Simulation summary

| Compound | Symmetry | Case | Theory | Result |
|---|---|---|---|---|
| SrCu3Ag2 | P6/mmm | - | AM05 | formation energy 0.0 eV atom⁻¹ |
| CaAl2Ge2 | P-3m1 | - | mTASK | theoretical smallest valence-to-conduction band gap at the same k-point 1.560 eV |
| stannite-type CuZn2InS4 | - | +0.8% uniaxial strain along [110] | PBEsol | theoretical smallest valence-to-conduction band gap at the same k-point 0.767 eV |
| ScPt2In | P4/mmm | - | HSE06 | theoretical band gap E_g 0.0 eV |